DFT results

* MgRuSi₄ [No. 140]: r²SCAN enthalpy of formation -0.20 eV/atom
* ZrCoIn5 [P4/mmm]: r²SCAN enthalpy of formation -0.17 eV/atom
* N₃NbSc₂ [No. 62]: r²SCAN enthalpy of formation -1.89 eV/atom
* Au₃Hf₂Pt [No. 99]: r²SCAN enthalpy of formation -0.81 eV/atom
* Ge₂IrTb [No. 71]: r²SCAN enthalpy of formation -0.89 eV/atom
* CeF₆LiNa [No. 163]: r²SCAN enthalpy of formation -3.55 eV/atom
* Ru₄Sn₃Ti [No. 139]: r²SCAN enthalpy of formation -0.33 eV/atom
* wurtzite ammonium fluoride: r2SCAN+rVV10 enthalpy of formation -0.95 eV/atom [observed: formation enthalpy -464 kJ/mol (solid, 298 K)]
* Cu₂FeGeS₄ [No. 82]: r²SCAN enthalpy of formation -0.47 eV/atom
* VMoB4 [Immm]: r²SCAN enthalpy of formation -0.52 eV/atom
* silver potassium carbonate [No. 73]: r²SCAN enthalpy of formation -1.42 eV/atom
* AtBa₂P [No. 166]: r2SCAN+rVV10 enthalpy of formation -1.61 eV/atom
* Ca2NiAl3 [P63/mmc]: r²SCAN enthalpy of formation -0.39 eV/atom
* Cu₂GeLaSi [No. 107]: r²SCAN enthalpy of formation -0.61 eV/atom
* Br₆LiSr₂Tl [No. 146]: r2SCAN+rVV10 enthalpy of formation -1.93 eV/atom
* ErAu3 [Pmmn]: r²SCAN enthalpy of formation -0.79 eV/atom